Calculated properties

HSE06 on r2SCAN geometries run on Si (Fd-3m), Cu on Si's site at the 90° Shockley partial, Burgers vector 1/6⟨112⟩, line along ⟨110⟩, glide plane (111), core structure: glide set, with the double-period reconstruction, one defect per 15.4 Å of line (remark: the same calculation in r2SCAN missed its lab check) finished: segregation energy to the dislocation with EF at VBM + 0.09 eV, sign chosen so that positive means attraction = 1.36 eV, segregation energy to the dislocation with EF at VBM + 0.97 eV, sign chosen so that positive means attraction = 1.51 eV
dielectric-dependent r2SCAN hybrid on r2SCAN geometries run on cubic carborundum (SiC) (#216), P on C's site at the Si core of the 90° Shockley partial, Burgers vector 1/6⟨112⟩, line along ⟨110⟩, glide plane (111), core structure: glide set, with the double-period reconstruction, one defect per 12.3 Å of line (remark: the same calculation in r2SCAN missed its lab check in Si) finished: defect–dislocation interaction energy at defect charge q = +1, with attraction counted as positive = 1.64 eV
HSE06 on r2SCAN geometries run on cubic gallium monoarsenide (GaAs) (#216), Ge on Ga's site at the As core of the Lomer edge dislocation, Burgers vector 1/2⟨110⟩, line along ⟨110⟩, glide plane (001), core structure: 5/7 ring, one defect per 16.0 Å of line (remark: the same calculation in r2SCAN missed its lab check in Si; includes the potential of a charged line, which depends on the cell; the crystal between the cell's cores is strongly sheared) finished: segregation energy to the dislocation with EF at VBM + 0.28 eV, sign chosen so that positive means attraction = 0.05 eV, segregation energy to the dislocation with EF at VBM + 0.69 eV, sign chosen so that positive means attraction = 0.05 eV